Calculated properties

Formula & Space group & Case & Functional & Remark & Result \\
\hline
NaBeBi & P4/nmm, No. 129 & - & SevenNet-0 (machine-learned potential) & - & elastic modulus C$_{44}$ 6.87 GPa; Poisson's ratio (Voigt–Reuss–Hill average) 0.331; polycrystalline longitudinal sound velocity 2.320 km/s; polycrystalline shear wave velocity 1.166 km/s; θ$_{D}$ from elastic constants 134.4 K \\
CaCrRh2 & P4/mmm & - & PET-OMat-S (machine-learned potential) & - & elastic modulus C$_{44}$ 46.67 GPa; Poisson's ratio (Voigt–Reuss–Hill average) 0.331; polycrystalline longitudinal sound velocity 4.795 km/s; polycrystalline shear wave velocity 2.412 km/s; θ$_{D}$ from elastic constants 316.6 K \\
InGa3Al4As8 & R3m & - & MACE-MPA-0+D3(BJ) (machine-learned potential) & - & elastic modulus C$_{44}$ 27.81 GPa; Poisson's ratio (Voigt–Reuss–Hill average) 0.315; empirically estimated Vickers hardness 4.981 GPa; polycrystalline longitudinal sound velocity 5.168 km/s; polycrystalline shear wave velocity 2.687 km/s; θ$_{D}$ from elastic constants 312.9 K \\
MnRu$_{2}$In$_{3}$ & P4/mmm, No. 123 & - & DFT-PBEsol & - & elastic modulus C$_{44}$ 88.78 GPa; Poisson's ratio (Voigt–Reuss–Hill average) 0.309; polycrystalline longitudinal sound velocity 4.748 km/s; polycrystalline shear wave velocity 2.497 km/s; θ$_{D}$ from elastic constants 327.9 K \\
Sc$_{3}$RuIr$_{2}$Ga$_{3}$ & P$\bar{6}$2m, No. 189 & - & SevenNet-l3i5 (machine-learned potential) & - & elastic modulus C$_{44}$ 24.12 GPa; Poisson's ratio (Voigt–Reuss–Hill average) 0.412; polycrystalline longitudinal sound velocity 4.351 km/s; polycrystalline shear wave velocity 1.680 km/s; θ$_{D}$ from elastic constants 222.3 K \\
TiAg2Al & Fm-3m & - & DFT-r2SCAN & - & elastic modulus C$_{44}$ 80.28 GPa; Poisson's ratio (Voigt–Reuss–Hill average) 0.387 \\
GeSn$_{11}$ & P31m, No. 157 & - & PET-OMAD-S (machine-learned potential) & - & elastic modulus C$_{44}$ 14.97 GPa; Poisson's ratio (Voigt–Reuss–Hill average) 0.315; empirically estimated Vickers hardness 2.597 GPa; polycrystalline longitudinal sound velocity 3.352 km/s; polycrystalline shear wave velocity 1.743 km/s; θ$_{D}$ from elastic constants 179.8 K \\
Co5Al2 & R-3m & - & SevenNet-0 (machine-learned potential) & - & elastic modulus C$_{44}$ 62.96 GPa; Poisson's ratio (Voigt–Reuss–Hill average) 0.384; polycrystalline longitudinal sound velocity 6.331 km/s; polycrystalline shear wave velocity 2.744 km/s; θ$_{D}$ from elastic constants 409.8 K \\
MoFe$_{7}$ & P$\bar{6}$m2, No. 187 & - & PET-OMat-S (machine-learned potential) & - & elastic modulus C$_{44}$ 85.04 GPa; Poisson's ratio (Voigt–Reuss–Hill average) 0.221; polycrystalline longitudinal sound velocity 5.345 km/s; polycrystalline shear wave velocity 3.198 km/s; θ$_{D}$ from elastic constants 472.6 K \\
KNaBeGeBr$_{6}$ & R3, No. 146 & - & PET-MAD-S 1.6+D3(BJ) (machine-learned potential) & - & elastic modulus C$_{44}$ 4.69 GPa; Poisson's ratio (Voigt–Reuss–Hill average) 0.384; polycrystalline longitudinal sound velocity 2.379 km/s; polycrystalline shear wave velocity 1.033 km/s; θ$_{D}$ from elastic constants 109.3 K \\
ZrTa$_{3}$ & Fm$\bar{3}$m, No. 225 & on the lattice of TiTa3 & DFT-r2SCAN & - & elastic modulus C$_{44}$ 60.30 GPa; Poisson's ratio (Voigt–Reuss–Hill average) 0.386; polycrystalline longitudinal sound velocity 4.349 km/s; polycrystalline shear wave velocity 1.872 km/s; θ$_{D}$ from elastic constants 241.3 K \\
Zn$_{3}$Se$_{2}$Te & P31m, No. 157 & - & PET-OMAD-S (machine-learned potential) & - & elastic modulus C$_{44}$ 21.31 GPa; Poisson's ratio (Voigt–Reuss–Hill average) 0.303; polycrystalline longitudinal sound velocity 4.052 km/s; polycrystalline shear wave velocity 2.154 km/s; θ$_{D}$ from elastic constants 247.8 K \\
BaCa$_{2}$ScO$_{4}$F & I4/mcm, No. 140 & - & SevenNet-0 (machine-learned potential) & - & elastic modulus C$_{44}$ 38.79 GPa; Poisson's ratio (Voigt–Reuss–Hill average) 0.272; polycrystalline longitudinal sound velocity 5.751 km/s; polycrystalline shear wave velocity 3.221 km/s; θ$_{D}$ from elastic constants 432.5 K \\
CuGaSi$_{2}$O$_{6}$ & R3, No. 146 & - & SevenNet-l3i5 (machine-learned potential) & - & elastic modulus C$_{44}$ 27.57 GPa; Poisson's ratio (Voigt–Reuss–Hill average) 0.328 \\
Ta$_{2}$SC & P6$_{3}$/mmc, No. 194 & - & PET-MAD-S 1.6 (machine-learned potential) & - & elastic modulus C$_{44}$ 118.4 GPa; Poisson's ratio (Voigt–Reuss–Hill average) 0.275; polycrystalline longitudinal sound velocity 5.151 km/s; polycrystalline shear wave velocity 2.868 km/s; θ$_{D}$ from elastic constants 397.8 K \\
Zr$_{4}$TaC$_{3}$N$_{2}$ & R$\bar{3}$m, No. 166 & - & PET-OMAD-S (machine-learned potential) & - & elastic modulus C$_{44}$ 181.8 GPa; Poisson's ratio (Voigt–Reuss–Hill average) 0.239; polycrystalline longitudinal sound velocity 7.272 km/s; polycrystalline shear wave velocity 4.261 km/s; θ$_{D}$ from elastic constants 615.2 K \\
Mn4FePtNi4 & P4mm & - & PET-OMat-S (machine-learned potential) & doubtful: it relaxed to a cell whose proportions differ from the given one's by over 8% & elastic modulus C$_{44}$ 103.8 GPa; Poisson's ratio (Voigt–Reuss–Hill average) 0.384 \\
Cd$_{2}$HgSe$_{3}$ & P3m1, No. 156 & - & PET-OMAD-S (machine-learned potential) & - & elastic modulus C$_{44}$ 12.70 GPa; Poisson's ratio (Voigt–Reuss–Hill average) 0.369; polycrystalline longitudinal sound velocity 3.301 km/s; polycrystalline shear wave velocity 1.504 km/s; θ$_{D}$ from elastic constants 165.5 K \\
Pd$_{5}$Ni$_{2}$Sb & I4/mmm, No. 139 & - & PET-OMat-S (machine-learned potential) & - & elastic modulus C$_{44}$ 68.64 GPa; Poisson's ratio (Voigt–Reuss–Hill average) 0.377; polycrystalline longitudinal sound velocity 4.452 km/s; polycrystalline shear wave velocity 1.978 km/s; θ$_{D}$ from elastic constants 270.4 K \\
Zr4C3 & R-3m & - & SevenNet-l3i5 (machine-learned potential) & - & elastic modulus C$_{44}$ 73.76 GPa; Poisson's ratio (Voigt–Reuss–Hill average) 0.267; polycrystalline longitudinal sound velocity 6.835 km/s; polycrystalline shear wave velocity 3.855 km/s; θ$_{D}$ from elastic constants 518.3 K \\
TiCo4Cu & F-43m & - & DFT-r2SCAN & doubtful & elastic modulus C$_{44}$ 80.89 GPa; largest atomic spin magnetic moment 1.770 μ_B; Poisson's ratio (Voigt–Reuss–Hill average) 0.335; polycrystalline longitudinal sound velocity 5.749 km/s; polycrystalline shear wave velocity 2.863 km/s; θ$_{D}$ from elastic constants 417.8 K \\
Zr$_{2}$IrCo$_{3}$Si$_{4}$ & P$\bar{4}$m2, No. 115 & - & PET-OMat-S (machine-learned potential) & - & elastic modulus C$_{44}$ 83.01 GPa; Poisson's ratio (Voigt–Reuss–Hill average) 0.316; polycrystalline longitudinal sound velocity 6.079 km/s; polycrystalline shear wave velocity 3.156 km/s; θ$_{D}$ from elastic constants 435.3 K \\
VHg5Ag2 & I4/mmm & - & PET-OMat-S (machine-learned potential) & - & elastic modulus C$_{44}$ 12.92 GPa; Poisson's ratio (Voigt–Reuss–Hill average) 0.421; polycrystalline longitudinal sound velocity 2.349 km/s; polycrystalline shear wave velocity 0.869 km/s; θ$_{D}$ from elastic constants 106.9 K \\
Mo$_{4}$CoRh & F$\bar{4}$3m, No. 216 & - & DFT-PBEsol & - & elastic modulus C$_{44}$ 95.11 GPa; largest atomic spin magnetic moment 1.319 μ_B; Poisson's ratio (Voigt–Reuss–Hill average) 0.334; polycrystalline longitudinal sound velocity 5.832 km/s; polycrystalline shear wave velocity 2.912 km/s; θ$_{D}$ from elastic constants 393.6 K \\
KPtH$_{3}$ & P6$_{3}$/mmc, No. 194 & - & PET-OMat-S (machine-learned potential) & - & elastic modulus C$_{44}$ 4.17 GPa; Poisson's ratio (Voigt–Reuss–Hill average) 0.291 \\
BeCdSnPbP$_{4}$ & I$\bar{4}$, No. 82 & - & MACE-MPA-0 (machine-learned potential) & - & elastic modulus C$_{44}$ 35.91 GPa; Poisson's ratio (Voigt–Reuss–Hill average) 0.313; polycrystalline longitudinal sound velocity 4.526 km/s; polycrystalline shear wave velocity 2.360 km/s; θ$_{D}$ from elastic constants 274.3 K \\
CuW$_{8}$ & I4/mmm, No. 139 & - & EAM (force field) & - & elastic modulus C$_{44}$ 146.7 GPa; Poisson's ratio (Voigt–Reuss–Hill average) 0.276; polycrystalline longitudinal sound velocity 5.004 km/s; polycrystalline shear wave velocity 2.785 km/s; θ$_{D}$ from elastic constants 369.2 K \\
VNi$_{2}$Si$_{3}$ & R3m, No. 160 & - & PET-OMat-S (machine-learned potential) & - & elastic modulus C$_{44}$ 59.01 GPa; Poisson's ratio (Voigt–Reuss–Hill average) 0.314; polycrystalline longitudinal sound velocity 6.696 km/s; polycrystalline shear wave velocity 3.487 km/s; θ$_{D}$ from elastic constants 488.3 K \\
Pd$_{5}$Au & P4/mmm, No. 123 & - & PET-OMat-S (machine-learned potential) & - & elastic modulus C$_{44}$ 60.34 GPa; Poisson's ratio (Voigt–Reuss–Hill average) 0.393; polycrystalline longitudinal sound velocity 3.997 km/s; polycrystalline shear wave velocity 1.679 km/s; θ$_{D}$ from elastic constants 225.6 K \\
ordered Mg$_{0.5}$Hg$_{0.5}$PbAs$_{2}$ & I$\bar{4}$, No. 82 & - & DFT-r2SCAN & - & elastic modulus C$_{44}$ 28.28 GPa; Poisson's ratio (Voigt–Reuss–Hill average) 0.315; polycrystalline longitudinal sound velocity 3.382 km/s; polycrystalline shear wave velocity 1.759 km/s; θ$_{D}$ from elastic constants 189.3 K \\
Co$_{3}$Ni$_{2}$Cu & P3m1, No. 156 & - & PET-OMat-S (machine-learned potential) & - & elastic modulus C$_{44}$ 65.13 GPa; Poisson's ratio (Voigt–Reuss–Hill average) 0.301; polycrystalline longitudinal sound velocity 5.657 km/s; polycrystalline shear wave velocity 3.019 km/s; θ$_{D}$ from elastic constants 452.0 K \\
Ta$_{5}$WV$_{4}$ & P4/mmm, No. 123 & - & MACE-MPA-0 (machine-learned potential) & - & elastic modulus C$_{44}$ 33.76 GPa; Poisson's ratio (Voigt–Reuss–Hill average) 0.383; polycrystalline longitudinal sound velocity 4.417 km/s; polycrystalline shear wave velocity 1.923 km/s; θ$_{D}$ from elastic constants 256.4 K \\